Formula & Symmetry & Theory & Total magnetic moment per atom [μB per atom] \\
\hline
Fe$_2$Co$_3$Ga & P$\bar{3}$m1 & r²SCAN & 1.67 \\
LiAsO$_3$ & C2/c & HSE06 & 0.00 \\
CaYAlSiO$_6$ & Pc & r²SCAN & 0.00 \\
Ta$_6$Nb$_5$ & C2/m & r2SCAN+rVV10 & 0.00 \\
CdInPSe & R3m & r2SCAN+rVV10 & 0.00 \\
Th2Ir6B & Fm-3m & r²SCAN & 0.00 \\
MgCd$_2$Se$_3$ & Cmc2$_1$ & r2SCAN+rVV10 & 0.00 \\
kesterite Cu$_2$ZnSnS$_4$ & - & r2SCAN+rVV10 & 0.00 \\